According to mBEEF, Mg5PrLu2 [I4/mmm] has a largest spin moment on one atom of 2.316 μB.

According to HSE06 hybrid DFT, AgCu2MnSe4 [Fmm2] has a largest spin moment on one atom of 4.073 μB.